{"formula": "GaAlPBi", "sg": "Pmm2", "xc": "PET-MAD-S 1.6 (machine-learned potential)", "bulk modulus [GPa]": 57}
{"formula": "FeGaCu2Te4", "sg": "I-4", "xc": "MACE-MPA-0 (machine-learned potential)", "bulk modulus [GPa]": 50}
{"formula": "ordered Rb0.5K1.5Se", "sg": "P-4m2", "xc": "DFT-PBEsol", "bulk modulus [GPa]": 17}
{"formula": "BeGeN2", "sg": "I-42d", "xc": "PET-MAD-S 1.6 (machine-learned potential)", "bulk modulus [GPa]": 202}
{"formula": "BaLiSb", "sg": "P4/nmm", "xc": "DFT-PBEsol", "bulk modulus [GPa]": 33}
{"formula": "In6Sr4O12Te", "sg": "I-43m", "xc": "DFT-PBEsol", "bulk modulus [GPa]": 62}
{"formula": "Al2Ga2Sr2Te5S3", "sg": "P1", "xc": "DFT-PBEsol", "bulk modulus [GPa]": 28}
{"formula": "InGa3PBi3", "sg": "Amm2", "xc": "PET-MAD-S 1.6 (machine-learned potential)", "bulk modulus [GPa]": 43}
{"formula": "InAsS", "sg": "P21/m", "xc": "DFT-PBEsol", "bulk modulus [GPa]": 62}
{"formula": "SrMgIn2", "sg": "Fm-3m", "xc": "MACE-MPA-0 (machine-learned potential)", "bulk modulus [GPa]": 31}
{"formula": "ZnCuZr2", "sg": "P4/mmm", "xc": "SevenNet-0 (machine-learned potential)", "remark": "doubtful: it relaxed to a cell whose proportions differ from the given one's by over 8%", "bulk modulus [GPa]": 114}
{"formula": "Al5CuY3", "sg": "P-62m", "xc": "DFT-PBEsol", "bulk modulus [GPa]": 84}
{"formula": "BaSb2O6", "sg": "Pbam", "xc": "HISS", "bulk modulus [GPa]": 154}
{"formula": "SnZrRaBaO6", "sg": "F-43m", "xc": "DFT-PBEsol", "bulk modulus [GPa]": 157}
{"formula": "ordered SnS1.75Te0.25", "sg": "R3m", "xc": "PET-OMat-S (machine-learned potential)", "bulk modulus [GPa]": 35}
{"formula": "Ga2Cu2ScCa", "sg": "P-3m1", "xc": "SevenNet-0 (machine-learned potential)", "bulk modulus [GPa]": 58}
{"formula": "Cu5Sr", "sg": "F-43m", "xc": "DFT-PBEsol", "bulk modulus [GPa]": 94}
{"formula": "Ru4NbHfTi2", "sg": "P4/mmm", "xc": "DFT-PBEsol", "bulk modulus [GPa]": 232}
{"formula": "Al2B3P4Sb", "sg": "R3m", "xc": "PET-OMAD-S (machine-learned potential)", "bulk modulus [GPa]": 106}
{"formula": "VNb3Ta", "sg": "Cm", "xc": "PET-MAD-S 1.6 (machine-learned potential)", "bulk modulus [GPa]": 129}
{"formula": "CdBaOPo", "sg": "P6_3mc", "xc": "vdW-DF2", "bulk modulus [GPa]": 36}
{"formula": "Sc3AlGeO8", "sg": "Cm", "xc": "MACE-MPA-0+D3(BJ) (machine-learned potential)", "bulk modulus [GPa]": 130}
{"formula": "NiZnSi", "sg": "Pmmm", "xc": "DFT-PBEsol", "bulk modulus [GPa]": 137}
{"formula": "PtIrWV", "sg": "Pmmm", "xc": "PET-OMat-S (machine-learned potential)", "bulk modulus [GPa]": 285}
{"formula": "Zn4Ag", "sg": "C2/m", "xc": "DFT-PBEsol", "bulk modulus [GPa]": 95}
{"formula": "PdFe4Hf", "sg": "F-43m", "xc": "DFT-HSE06", "bulk modulus [GPa]": 146}
{"formula": "Nb3C2", "sg": "R3m", "xc": "PET-OMAD-S (machine-learned potential)", "bulk modulus [GPa]": 207}
{"formula": "PdCaSb2O6", "sg": "R3", "xc": "DFT-r2SCAN", "remark": "doubtful: this method may have relaxed the cell to another structure than the given one", "bulk modulus [GPa]": 47}
{"formula": "TiTa2Al2", "sg": "P4/mbm", "xc": "DFT-PBEsol", "bulk modulus [GPa]": 161}
{"formula": "LiNa2BiCl6", "sg": "R3", "xc": "DFT-PBEsol", "bulk modulus [GPa]": 24}
{"formula": "Al4Ru5Nb", "sg": "P4/mmm", "xc": "DFT-HSE06", "bulk modulus [GPa]": 231}
{"formula": "CdSb2S4", "sg": "C2/m", "xc": "HSE06+D3(BJ)", "bulk modulus [GPa]": 36}